First-principles data

| Formula | Symmetry | Case | Functional | Average DOS within approximately ±0.4 eV of the Fermi level [states/eV per atom] |
|---|---|---|---|---|
| BaSi2 | P6/mmm | Rb substituting for Ba, 1 in 12 | HSE06 hybrid DFT | 0.435 |